DFT results

r2SCAN+rVV10 run on isolated HF molecule on free-standing 1L h-BN with an 16-atom pyrene-type pore whose 10 rim atoms are each bonded to one H, the relaxed defect's two sides differ, and one is called the upper, in its physisorption well on the way out below finished: maximum atomic displacement Δr_max within the membrane = 0.40 Å, total magnetic moment = 0.00 Bohr magnetons